Crystal & System & Functional & Remark & SD of E_form over sites (charge state -1) [eV] \\
\hline
fluorine-on-oxygen substitutional defect in amorphous indium-gallium-zinc oxide (In:Ga:Zn molar ratio of 2:1:2) & Fermi level at E_c, μ referenced to ½E[F2] and ½E[O2] & HSE06 & a learned potential made the glass; not checked against measurements; some sites trap no further electrons; some of its traps are shallow in r2SCAN, and may ionise in a larger cell & 0.54 \\